Simulation summary

Ba2Cu3P3 (space group Immm) / r2SCAN / mean atomic volume 20 Å³ per atom
HfMn2Cu (space group P4/mmm, #123) / PET-OMat-S (machine-learned potential) / arithmetic mean of the Voigt and Reuss shear moduli 42.11 GPa / Young's modulus (Voigt–Reuss–Hill average) 111.2 GPa / C11 141.5 GPa / C12 119.2 GPa / C13 70.26 GPa / C33 139.3 GPa
AsOF (space group P21) / LDA / directional harmonic mean hole mass ⟨1/m_h*⟩⁻¹ 1.673 m_0
Co5Ni2Ge4 (space group P3m1, #156) / mBEEF / net magnetization 0.6 μB per atom
Y5HfN6 (space group C2/m, #12), at 15 GPa / AM05 / electronic DOS in a window of about ±0.4 eV centered on the Fermi energy 0.116 states/eV per atom
CoPd4Zn (space group P4/mmm, #123) / PET-OMat-S (machine-learned potential) / ΔE_f -0.2 eV/atom
Rb2ScSbTe4 (space group P2/m, #10) / vdW-DF-cx / calculated lowest direct band-gap energy E_dir 1.199 eV
Ba3SiSe (space group Imma, #74) / HSE06 / CBM effective mass 0.38 m_0
TiC (space group P63/mmc) / MEAM (force field) / arithmetic mean of the Voigt and Reuss shear moduli 146.8 GPa / Young's modulus (Voigt–Reuss–Hill average) 365.9 GPa / ΔE relative to the B1 phase -156.8 meV per atom / Poisson's ratio ν_H in the Hill approximation 0.246 / longitudinal wave velocity of the polycrystalline aggregate 9.864 km/s / shear sound speed (polycrystalline) 5.727 km/s; vs expt.: TiC (Fm-3m): shear modulus = 184 GPa, longitudinal speed of sound = 10.12 km/s (ceramic, ultrasonic pulse-echo), transverse speed of sound = 6.1 km/s (ceramic, 96% dense, pulse-echo ultrasonic); TiC (fcc, Fm-3m): Young's modulus = 451 GPa; TiC (phase not stated): Poisson's ratio = 0.19 (near-stoichiometric)
TiMn2Se6 (space group P-3m1), at 3 GPa / rMS-RPBEl / net magnetization 0.7 μB per atom
BaSr2Mg3O6 (space group C2, #5), sheared by +1.5% between the [100] and [010] axes / EV93 / CBM effective mass 0.44 m_0
Li2SnBr6 (space group P-31m, #162) / TASK / directional harmonic mean hole mass ⟨1/m_h*⟩⁻¹ 1.256 m_0